monoclinic Bi4Te3Se3 (Cm) was studied in r²SCAN+rVV10, where its exfoliation energy (E_exf) equals 18.1 meV/Å^2, its per-atom exfoliation energy equals 57 meV/atom and its work function difference ΔΦ between the two faces of the monolayer equals 0.23 eV. Within r²SCAN+rVV10, C12H10O2PbS2 (P21/c) is found to have an exfoliation energy (E_exf) of 38.7 meV/Å^2, a per-atom exfoliation energy of 28 meV/atom and a depth of the monolayer valence band maximum below the vacuum level of 4.59 eV. trigonal AgYP2Se6 (P-31c) was studied in r²SCAN+rVV10, where its exfoliation energy (E_exf) equals 16.2 meV/Å^2, its per-atom exfoliation energy equals 61 meV/atom, its depth of the monolayer valence band maximum below the vacuum level equals 6.00 eV and its electron affinity of the monolayer equals 4.04 eV. Within r²SCAN+rVV10, trigonal Gd2SiCl2 (P-3m1) is found to have an exfoliation energy (E_exf) of 13.7 meV/Å^2, a per-atom exfoliation energy of 40 meV/atom, a depth of the monolayer valence band maximum below the vacuum level of 4.55 eV, an electron affinity of the monolayer of 4.32 eV and a monolayer thickness excluding van der Waals radii of 6.43 Å. Within r²SCAN+rVV10, orthorhombic Ta2MnS5 (Cmcm) is found to have an exfoliation energy (E_exf) of 17.8 meV/Å^2, a per-atom exfoliation energy of 58 meV/atom, an exfoliation energy from a more stable stacking of 18.0 meV/Å^2, a single-layer work function Φ of 5.48 eV and a monolayer thickness excluding van der Waals radii of 4.49 Å. Within r²SCAN+rVV10, monoclinic CuSbSe2 (Cm) is found to have an exfoliation energy (E_exf) of 19.0 meV/Å^2, a per-atom exfoliation energy of 88 meV/atom, a work function difference ΔΦ between the two faces of the monolayer of 0.59 eV and a monolayer thickness excluding van der Waals radii of 2.82 Å. monoclinic NbFeTe3 (P21/m) was studied in r²SCAN+rVV10, where its exfoliation energy (E_exf) equals 21.1 meV/Å^2, its per-atom exfoliation energy equals 81 meV/atom, its depth of the monolayer valence band maximum below the vacuum level equals 4.88 eV and its electron affinity of the monolayer equals 4.82 eV. Within r²SCAN+U+rVV10, trigonal Cr3SeI6Br (P3m1) is found to have an exfoliation energy (E_exf) of 15.7 meV/Å^2, a per-atom exfoliation energy of 74 meV/atom and a work function difference ΔΦ between the two faces of the monolayer of 0.16 eV. Within r²SCAN+rVV10, triclinic C20H12FeN8Pt (P-1) is found to have an exfoliation energy (E_exf) of 35.0 meV/Å^2, a per-atom exfoliation energy of 42 meV/atom, a depth of the monolayer valence band maximum below the vacuum level of 3.30 eV and an electron affinity of the monolayer of 1.92 eV. Within r²SCAN+rVV10, rhombohedral Bi3Se4 (R-3m) is found to have an exfoliation energy (E_exf) of 19.0 meV/Å^2, a per-atom exfoliation energy of 44 meV/atom, a single-layer electronic density of states at the Fermi energy of 0.31 per eV per atom, a single-layer work function Φ of 4.65 eV and a monolayer thickness excluding van der Waals radii of 9.99 Å. Within r²SCAN+U+rVV10, trigonal Cr3SBr4Cl3 (P3m1) is found to have an exfoliation energy (E_exf) of 14.9 meV/Å^2, a per-atom exfoliation energy of 59 meV/atom, a work function difference ΔΦ between the two faces of the monolayer of 0.56 eV and a net magnetic moment of the monolayer of 9 μB per formula unit. Within r²SCAN+rVV10, Zr5Se8 (Cm) is found to have an exfoliation energy (E_exf) of 22.5 meV/Å^2, a per-atom exfoliation energy of 42 meV/atom, a single-layer electronic density of states at the Fermi energy of 0.45 per eV per atom, a work function difference ΔΦ between the two faces of the monolayer of 0.57 eV and a monolayer thickness excluding van der Waals radii of 9.70 Å. orthorhombic SiP2 (Pbam) was studied in r²SCAN+rVV10, where its exfoliation energy (E_exf) equals 18.5 meV/Å^2, its per-atom exfoliation energy equals 53 meV/atom, its exfoliation energy from a more stable stacking equals 19.4 meV/Å^2, its depth of the monolayer valence band maximum below the vacuum level equals 5.92 eV and its electron affinity of the monolayer equals 4.17 eV. rhombohedral GaTe (R3m) was studied in r²SCAN+rVV10, where its exfoliation energy (E_exf) equals 14.8 meV/Å^2, its per-atom exfoliation energy equals 53 meV/atom and its depth of the monolayer valence band maximum below the vacuum level equals 5.53 eV. Within r²SCAN+rVV10, NpS2I2 (C2/m) is found to have an exfoliation energy (E_exf) of 11.4 meV/Å^2, a per-atom exfoliation energy of 56 meV/atom and an exfoliation energy from a more stable stacking of 12.5 meV/Å^2. MnSbSe4 (C2/m) was studied in r²SCAN+rVV10, where its exfoliation energy (E_exf) equals 20.0 meV/Å^2, its per-atom exfoliation energy equals 80 meV/atom, its single-layer electronic density of states at the Fermi energy equals 0.44 per eV per atom, its single-layer work function Φ equals 5.31 eV and its net magnetic moment of the monolayer equals 2.72 μB per formula unit. Cu2CrSe4 (P-42m) was studied in r²SCAN+rVV10, where its exfoliation energy (E_exf) equals 21.4 meV/Å^2, its per-atom exfoliation energy equals 88 meV/atom, its exfoliation energy from a more stable stacking equals 23.3 meV/Å^2 and its depth of the monolayer valence band maximum below the vacuum level equals 5.10 eV. monoclinic ZnPb2O2Cl2 (C2/m) was studied in r²SCAN+rVV10, where its exfoliation energy (E_exf) equals 24.9 meV/Å^2, its per-atom exfoliation energy equals 77 meV/atom and its depth of the monolayer valence band maximum below the vacuum level equals 6.09 eV. monoclinic CrTeSe4 (P2/m) was studied in r²SCAN+rVV10, where its exfoliation energy (E_exf) equals 20.3 meV/Å^2, its per-atom exfoliation energy equals 83 meV/atom, its single-layer electronic density of states at the Fermi energy equals 0.22 per eV per atom, its valence–conduction band overlap in the monolayer equals 0.22 eV and its single-layer work function Φ equals 5.64 eV. Within r²SCAN+rVV10, monoclinic TiPd2Te3 (P21/m) is found to have an exfoliation energy (E_exf) of 26.9 meV/Å^2, a per-atom exfoliation energy of 98 meV/atom, a single-layer electronic density of states at the Fermi energy of 0.87 per eV per atom, a single-layer work function Φ of 5.12 eV and a monolayer thickness excluding van der Waals radii of 4.00 Å. Within r²SCAN+rVV10, trigonal PtO2 (P-3m1) is found to have an exfoliation energy (E_exf) of 30.0 meV/Å^2, a per-atom exfoliation energy of 84 meV/atom and a depth of the monolayer valence band maximum below the vacuum level of 7.29 eV. monoclinic IrCrCl6 (C2) was studied in r²SCAN+U+rVV10, where its exfoliation energy (E_exf) equals 13.9 meV/Å^2, its per-atom exfoliation energy equals 54 meV/atom and its depth of the monolayer valence band maximum below the vacuum level equals 6.76 eV. monoclinic C20H12CuN2O4 (C2/c) was studied in r²SCAN+rVV10, where its exfoliation energy (E_exf) equals 14.8 meV/Å^2, its per-atom exfoliation energy equals 29 meV/atom, its depth of the monolayer valence band maximum below the vacuum level equals 5.00 eV and its electron affinity of the monolayer equals 3.34 eV. orthorhombic RhSe (Cmcm) was studied in r²SCAN+rVV10, where its exfoliation energy (E_exf) equals 27.1 meV/Å^2, its per-atom exfoliation energy equals 102 meV/atom, its exfoliation energy from a more stable stacking equals 33.3 meV/Å^2, its single-layer electronic density of states at the Fermi energy equals 0.89 per eV per atom and its single-layer work function Φ equals 4.13 eV. monoclinic Ni2Se2O7 (Cm) was studied in r²SCAN+U+rVV10, where its exfoliation energy (E_exf) equals 18.6 meV/Å^2, its per-atom exfoliation energy equals 42 meV/atom, its rigid-layer exfoliation energy equals 25.1 meV/Å^2 and its exfoliation energy from a more stable stacking equals 21.4 meV/Å^2. Within r²SCAN+rVV10, trigonal TlSb3F18 (P-3) is found to have an exfoliation energy (E_exf) of 14.9 meV/Å^2, a per-atom exfoliation energy of 25 meV/atom and a depth of the monolayer valence band maximum below the vacuum level of 11.16 eV. Within r²SCAN+rVV10, Cs(NH3)2Se (Cmcm) is found to have an exfoliation energy (E_exf) of 34.9 meV/Å^2, a per-atom exfoliation energy of 86 meV/atom, a rigid-layer exfoliation energy of 44.4 meV/Å^2, a single-layer work function Φ of 1.77 eV and a monolayer thickness excluding van der Waals radii of 5.71 Å. CuAsO4 (C2/m) was studied in r²SCAN+rVV10, where its exfoliation energy (E_exf) equals 25.8 meV/Å^2, its per-atom exfoliation energy equals 69 meV/atom, its rigid-layer exfoliation energy equals 31.3 meV/Å^2 and its depth of the monolayer valence band maximum below the vacuum level equals 8.42 eV. Within r²SCAN+rVV10, ThH2Cl2 (R-3m) is found to have an exfoliation energy (E_exf) of 8.6 meV/Å^2, a per-atom exfoliation energy of 22 meV/atom and an exfoliation energy from a more stable stacking of 13.9 meV/Å^2. Within r²SCAN+rVV10, YPSe3S (P-1) is found to have an exfoliation energy (E_exf) of 15.4 meV/Å^2, a per-atom exfoliation energy of 57 meV/atom, a depth of the monolayer valence band maximum below the vacuum level of 6.39 eV and an electron affinity of the monolayer of 4.33 eV. Within r²SCAN+rVV10, Ba7SrPd3 (Cm) is found to have an exfoliation energy (E_exf) of 35.5 meV/Å^2, a per-atom exfoliation energy of 228 meV/atom, an exfoliation energy from a more stable stacking of 36.0 meV/Å^2, a single-layer electronic density of states at the Fermi energy of 0.85 per eV per atom and a work function difference ΔΦ between the two faces of the monolayer of 0.04 eV. Within r²SCAN+rVV10, rhombohedral La6TeBr8 (R-3) is found to have an exfoliation energy (E_exf) of 13.4 meV/Å^2, a per-atom exfoliation energy of 43 meV/atom, a single-layer electronic density of states at the Fermi energy of 0.48 per eV per atom, a single-layer work function Φ of 3.77 eV and a monolayer thickness excluding van der Waals radii of 7.16 Å.